Calculated properties

According to PBEsol on rescaled r2SCAN geometries, cleavage fracture on a (111) plane decorated with Ge_Al substitutional defects in Al [No. 225] (Γ_Ge = 3.63 nm⁻² (1 per 4 primitive 2D cells), cell charge q = 0, cleaved between atomic planes spaced by 2.30 Å) (remark: not checked against measurements) has a W_sep(with Ge) − W_sep(pure) per Ge atom for rigid cleavage of -0.30 eV, a rigid-block cohesive strength estimated at the separation of maximum traction in r2SCAN of 11.0 GPa and a peak traction change Δσ_max/σ_max,0 relative to the pure crystal (estimated at the r²SCAN peak opening) of -9.4 %.
According to RPBE on rescaled PBEsol geometries, cleavage fracture on a (110) plane decorated with Ge_Fe substitutional defects in Fe [No. 229] (Γ_Ge = 4.55 nm⁻² (1 per 4 primitive 2D cells), cell charge q = 0, cleaved between atomic planes spaced by 1.97 Å) (remark: not checked against measurements) has a W_sep(with Ge) − W_sep(pure) per Ge atom for rigid cleavage of -1.02 eV, a maximum traction under rigid separation (estimated at the PBEsol peak-traction opening) of 27.0 GPa and a relative shift of the maximum traction from the pure-crystal value, estimated at the opening of maximum traction in PBEsol of -10.5 %.